First-principles data

Q: What does PBE0-D3(BJ) on r²SCAN+rVV10 geometries give for one N2 molecule in SiO2 glass (single-cell bottleneck in a ring containing 8 silicon and 8 oxygen atoms, center-to-nearest-atom distance 2.04 Å in the pristine glass, closest approach 2.59 Å between N and O) (remark: not checked against measurements; a learned potential made the glass)?
A: The activation energy for permeation, from the gas phase to the top of the easiest path through the glass is 0.97 eV and the migration barrier from the lowest-energy site to the highest saddle point on the most favorable path through the glass is 1.28 eV.

Q: What does rev-vdW-DF2 on r²SCAN+rVV10 geometries give for one Ar atom in porous OSG low-k dielectric (SiCOH) with Si:CH3 = 3:2 (represented by Si27C18O45H54) (at the bottleneck in one periodic cell, closest contact 2.98 Å between Ar of the gas and H of the glass, opening centred 2.94 Å from the nearest atom of the undisturbed structure) (remark: not checked against measurements; the glass is a bond-switching model)?
A: The activation energy for permeation, from the gas phase to the top of the easiest path through the glass is -0.13 eV and the migration barrier from the lowest-energy site to the highest saddle point on the most favorable path through the glass is 0.07 eV.